When the (10-10) surface of Ag2V3S6Te (P-62m) (9.4 Å film) is calculated with HSE06, the work function is 4.79 eV.
When the (100) face of CoCu4Al5 (C2/m) (5.0 Å thin film) is calculated with r²SCAN+rVV10, the D(E) averaged from about 0.2 eV below to about 0.2 eV above EF is 0.504 states/eV per atom.
We ran HSE12s on the (100) face of Fe5O8 (C2/m) (14.3 Å thin film) (remark: doubtful: the run may have ended in a false, metastable or unconverged electronic or spin state) and found that its magnetization M is 1.28 μ_B/atom.
When a (11-20) film of NiAuIn2 (about 8 Å thick) is calculated with HSE06, the D(E) averaged from about 0.2 eV below to about 0.2 eV above EF is 0.316 states/eV per atom.
We ran HSE06 on the (110) face of Pb2SnS3 (Pmmn) (11.7 Å thin film) and found that its ionisation energy is 4.68 eV.
When a neutral Sc vacancy in ScTiNi4Ga2 (P-6m2) (32-atom cell, from the pure elements) is calculated with HSE06 (remark: doubtful: it includes the strain energy of another functional's geometry), the energy of formation is 4.49 eV.
We ran mBEEF on BaMgCu (P-62m) and found that its D(E) averaged from about 0.4 eV below to about 0.4 eV above EF is 0.686 states/eV per atom.
We ran PBEsol on the (110) face of TiIrCuAl (F-43m) (10.7 Å thin film) and found that its work function is 4.41 eV.
We ran r²SCAN+D3(BJ)-ATM on the neutral selenium vacancy (V_Se) (site 2 of 2) in Hf5S8Se2 (P3m1) (45 atoms/cell) and found that its total spin moment per cell is 1.907 Bohr magnetons and its largest atomic spin magnetic moment is 0.267 Bohr magnetons.
When Zr3Ir2RhIn3 (P-62m) is calculated with LDA (remark: doubtful: the average over energy may be far from the value at the Fermi level itself, and can even change the other way), the D(E) averaged from about 0.4 eV below to about 0.4 eV above EF is 0.563 states/eV per atom.
When Ti2PtSi2 (P4/mbm) is calculated with PBEsol, the D(E) averaged from about 0.4 eV below to about 0.4 eV above EF is 0.604 states/eV per atom, the arithmetic mean of the Voigt and Reuss shear moduli is 105.3 GPa, the VRH Young's modulus is 265.1 GPa, the stiffness matrix element C11 is 343.3 GPa, the stiffness matrix element C12 is 131.9 GPa and the stiffness matrix element C13 is 125.6 GPa.
When AgGaSn2 (P4/mmm) is calculated with r²SCAN, the length of lattice vector a is 3.263 angstrom and the cell length c is 8.409 angstrom.